First-principles data

| compound | system | theory | remark | isotropic hyperfine parameter a(⁶⁹Ga) [MHz] | dipolar hyperfine coupling T(⁶⁹Ga) (A∥ = A_iso + 2T) [MHz] |
|---|---|---|---|---|---|
| wurtzite gallium(III) nitride | phosphorus–cadmium complex (P_N–Cd_Ga), charge 0, spin 1/2, about Cs symmetry, nucleus: Ga with 4 N at 1.93 to 1.95 Å, 4.91 Å from the atom with the most spin, mean of 2 alike | PBEsol on HSE06 geometries | the isotropic part lacks core polarization | 11.8 | 2.33 |